Computed values

## CsCl-type BaTe
r2SCAN+rVV10 results
remark: without LO-TO splitting
highest phonon wavenumber at q = 0 (without LO–TO splitting): 74 cm^-1

## Ca2Pb (Pnma)
DFT (r2SCAN) results
remark: without LO-TO splitting
highest phonon wavenumber at q = 0 (without LO–TO splitting): 209 cm^-1